| Compound | Space group | Functional | Remark | Result |
|---|---|---|---|---|
| NbVMoO6 | C2/c | r2SCAN+U | - | number of 2p electrons per oxygen atom in filled states 4.9; DOS-weighted average of E − E_VBM over occupied O 2p states -4.40 eV |
| MnPS3 | P21/c | r2SCAN | - | energy offset ΔE to the next same-spin valence band 0.00 eV |
| ScPtZn3 | P2_1/m | r2SCAN | - | average partial charge on scandium by Bader partitioning 1.63 e; average partial charge on platinum by Bader partitioning -1.41 e; average partial charge on zinc by Bader partitioning -0.07 e |
| Na2Ni2PaS4 | C2/m | r2SCAN | - | calculated band gap 0.19 eV |
| K3CeTm3S8 | R-3m | r2SCAN+rVV10 | 4f levels left out | convex hull distance ΔE_hull 31 meV/atom; theoretical density 4.26 g/cm3 |
| TiTaNiAu | P4mm | r2SCAN | - | modulus of elasticity in shear 81.2 GPa; modulus of elasticity 213 GPa; lateral contraction ratio ν 0.31; theoretical density 13 g/cm3; bulk modulus (K) 189 GPa; universal anisotropy index A^U 0.56 |
| ordered TiSe1.5S0.5 | Pm | r2SCAN+rVV10 | - | elastic stiffness C44 13.5 GPa; elastic stiffness C55 12.8 GPa; elastic stiffness C66 46.9 GPa; elastic stiffness C15 3.9 GPa; elastic stiffness C25 -4.0 GPa; elastic stiffness C35 0.2 GPa |
| Na2Os4O7(SeO3)4 | P-1 | r2SCAN | - | magnetic moment per atom 0.00 μ_B/atom |